Within DFT-HSE06, Rh2Ni3 [Immm, #71] (-0.5% biaxial strain in the (100) plane) is found to have a density of states within about 0.2 eV of the Fermi level of 0.351 states/eV per atom, a spin polarisation near the Fermi level of -37.44 %, a largest spin moment on one atom of 1.162 μB, an energy relative to the unstrained cell of -14.47 meV/atom and a mean in-plane stress, positive in tension of -0.021 GPa. Hf4N [Pm-3m] (-2.25% uniaxial strain along [001]) was studied in DFT-HSE06, where its density of states within about 0.2 eV of the Fermi level equals 0.770 states/eV per atom, its energy relative to the unstrained cell equals 5.341 meV/atom and its uniaxial stress, positive in tension equals -4.245 GPa. TiMoN [P4/mmm, #123] was studied in DFT-PBEsol, where its density of states within about 0.2 eV of the Fermi level equals 0.826 states/eV per atom, its mean Fermi velocity equals 3.919 10⁵ m/s, its shear modulus (Hill average) equals 103.3 GPa, its Young's modulus (Hill average) equals 275.6 GPa, its elastic constant C11 equals 360.5 GPa and its elastic constant C12 equals 278.5 GPa. Within DFT (LDA), AgAl5 [Pmmm, #47] is found to have a density of states within about 0.2 eV of the Fermi level of 0.376 states/eV per atom. Within DFT-r2SCAN, Sr4IrAu [P4/mmm, #123] is found to have a density of states within about 0.2 eV of the Fermi level of 0.208 states/eV per atom. Within AM05, LuPd [Cmcm, #63] (on the lattice of YPd) is found to have a density of states within about 0.2 eV of the Fermi level of 0.632 states/eV per atom and a mean Fermi velocity of 5.269 10⁵ m/s. Ti4Ag3Hg [I4/mmm] was studied in DFT-PBEsol, where its density of states within about 0.2 eV of the Fermi level equals 1.191 states/eV per atom, its shear modulus (Hill average) equals 42.95 GPa, its Young's modulus (Hill average) equals 115.9 GPa, its elastic constant C11 equals 156.3 GPa, its elastic constant C12 equals 114.2 GPa and its elastic constant C13 equals 106.0 GPa. Al [Fm-3m] (+1.12% shear strain between [001] and [110]) was studied in HSE12s, where its density of states within about 0.2 eV of the Fermi level equals 0.351 states/eV per atom and its mean Fermi velocity equals 15.82 10⁵ m/s. Within r2SCAN+rVV10, Pt3In2Te2 [R-3m, #166] is found to have a density of states within about 0.2 eV of the Fermi level of 0.374 states/eV per atom. Ru2Al7 [P-31m, #162] was studied in DFT-HSE06 (remark: doubtful), where its density of states within about 0.2 eV of the Fermi level equals 0.406 states/eV per atom. WC-type niobium nitride (+3.6% shear strain between [11-20] and [0001]) was studied in SOGGA, where its density of states within about 0.2 eV of the Fermi level equals 0.128 states/eV per atom, its energy relative to the unstrained cell equals 10.32 meV/atom and its shear stress equals 8.664 GPa. Within DFT-PBEsol, Ti2InP [P6_3/mmc, #194] is found to have a density of states within about 0.2 eV of the Fermi level of 0.452 states/eV per atom. RuAuZn2 [Fm-3m, #225] (on the lattice of RuCuZn2) was studied in DFT-PBEsol, where its density of states within about 0.2 eV of the Fermi level equals 0.335 states/eV per atom, its mean Fermi velocity equals 6.049 10⁵ m/s, its Drude plasma energy (mean over directions) equals 5.459 eV and its resistivity times mean free path, ρλ (mean over directions) equals 11.77 10⁻¹⁶ Ω m². Within r2SCAN+SOC, HfTaNbC2 [Imm2, #44] (-1% biaxial strain in the (001) plane) is found to have a density of states within about 0.2 eV of the Fermi level of 0.273 states/eV per atom. Within r2SCAN+SOC, CaCu4As2 [R-3m, #166] (+6.75% shear strain between [0001] and [1-100]) is found to have a density of states within about 0.2 eV of the Fermi level of 0.177 states/eV per atom, an energy relative to the unstrained cell of 5.007 meV/atom and a shear stress of 1.554 GPa. Within AM05, Nb2MoRu [Fm-3m] is found to have a density of states within about 0.2 eV of the Fermi level of 0.533 states/eV per atom and a mean Fermi velocity of 3.619 10⁵ m/s.